Calculations on TaSr₄SbN₂O₆ (Amm2, no. 38) with MACE-MPA-0 (machine-learned potential) yield an E_f of -2.29 eV/atom.
With GGA-PBEsol, we obtain for V₂ZrGe₂ (P4/mbm, no. 127) an E_f of -0.43 eV/atom.
With MACE-MPA-0 (machine-learned potential), we obtain for Cu6ZnO8 (Fm-3m) an E_f of -0.81 eV/atom.
With r2SCAN+D3(BJ), we obtain for hafnium tritelluride (HfTe₃) (P2₁/m, no. 11) an E_f of -0.74 eV/atom.
Calculations on CaBaLi₂P₂ (P3̄m1, no. 164) with HSE yield an E_f of -1.09 eV/atom.
With GGA-PBEsol, we obtain for Ag₃Pt (I4/mmm, no. 139) an E_f of 0.02 eV/atom.
Calculations on Sc4RhAu2Ag (R-3m) with SevenNet-0 (machine-learned potential) yield an E_f of -0.75 eV/atom.
With r2SCAN+rVV10, we obtain for Ni₈ScP₂ (C2/m, no. 12) an E_f of -0.52 eV/atom.
Calculations on TiWNi2Si2 (P21/m) with r²SCAN yield an E_f of -0.62 eV/atom.
Calculations on Ti₂Te (I4/mmm, no. 139) with mBEEF (remark: doubtful: it includes the strain energy of another functional's geometry) yield an E_f of -0.47 eV/atom.
Calculations on Al₅ZrSc₂ (I4/mmm, no. 139) with mBEEF (remark: doubtful: it includes the strain energy of another functional's geometry) yield an E_f of -0.48 eV/atom.
With GGA-PBEsol, we obtain for full-Heusler PbPd₂Sc an E_f of -0.67 eV/atom.